formula & system & method & remark & 200 K lattice thermal conductivity [W/(m K)] & 400 K lattice thermal conductivity [W/(m K)] & 600 K lattice thermal conductivity [W/(m K)] \\
\hline
4H-SiC & Zn$_{\mathrm{i}}$ center, 4H polytype, +2 charge state, defect concentration 1×10²⁰ cm⁻³, free-carrier scattering neglected, directionally averaged & PBEsol (partly with r²SCAN force constants) + T-matrix and Boltzmann transport & the same calculation in r2SCAN missed its lab check on dopants that give free carriers; the defect's scattering is probably a little low & 267 & 120 & 83.0 \\